With DFT-r2SCAN, we obtain for an O atom (neighbours Ga at 1.84 Å (which has 4 O), Ga at 1.90 Å (5 O), In at 2.13 Å (4 O); 3.03 Å from the defect) at interstitial H (charge -1; as H on metal; nearest metals In at 1.7 Å, Zn at 3.0 Å, Ga at 3.2 Å, Zn at 3.4 Å and Zn at 3.5 Å) in melt-quenched amorphous InGaZnO4 (quench rate 270 K/ps) (remark: such values missed their lab check; a learned potential made the glass; usually not the lowest form at this charge) a ¹⁷O NMR quadrupolar coupling parameter C_Q of 6.39 MHz and an asymmetry parameter of the nuclear quadrupole interaction of 0.17.